Computed values

Zr2C3 (Cmcm, no. 63) / PBEsol / density of states within about 0.2 eV of the Fermi level: 0.227 states/eV per atom
Hf3Pb (Pm-3n, no. 223) / SCAN / density of states within about 0.2 eV of the Fermi level: 1.168 states/eV per atom
Ni2PtAl5 (Imm2, no. 44) / r2SCAN / density of states within about 0.2 eV of the Fermi level: 0.265 states/eV per atom
α-Ta2C, +2.25% shear strain between [1-100] and [0001] / r2SCAN (remark: doubtful: the k-mesh, or the interpolation on it, may be too coarse) / density of states within about 0.2 eV of the Fermi level: 0.230 states/eV per atom
MgAg5 (P-62m) / SCAN / density of states within about 0.2 eV of the Fermi level: 0.272 states/eV per atom
Zr2Ti2Zn (Cmmm, no. 65), on the lattice of Zr2Ti2Ag / PBEsol / density of states within about 0.2 eV of the Fermi level: 1.206 states/eV per atom / shear modulus (Hill average): 33.67 GPa / Young's modulus (Hill average): 90.42 GPa / Poisson's ratio (Hill average): 0.343 / longitudinal speed of sound in a polycrystal: 4.818 km/s / transverse speed of sound in a polycrystal: 2.358 km/s
Ba2Pt2Pd2As3 (I-4m2) / r2SCAN+D3(BJ)-ATM / density of states within about 0.2 eV of the Fermi level: 0.382 states/eV per atom
NiAuAgIn2 (P3m1, no. 156), -3% uniaxial strain along [11-20], other dimensions held / PBEsol / density of states within about 0.2 eV of the Fermi level: 0.461 states/eV per atom / energy relative to the unstrained cell: 7.863 meV/atom / uniaxial stress, positive in tension: -4.470 GPa
Pb2Si2CGe3 (Cmm2) / HSE12 / density of states within about 0.2 eV of the Fermi level: 0.270 states/eV per atom
LaIrGa2 (Cmcm) / HISS / density of states within about 0.2 eV of the Fermi level: 0.467 states/eV per atom
Ba2Ga3Al4Ge (P-4m2, no. 115), +3% biaxial strain in the (001) plane / HSE03 / density of states within about 0.2 eV of the Fermi level: 0.232 states/eV per atom / mean in-plane stress, positive in tension: 2.896 GPa
Pt2Se3 (R-3m, no. 166) / GFN1-xTB (tight binding) / density of states within about 0.2 eV of the Fermi level: 0.318 states/eV per atom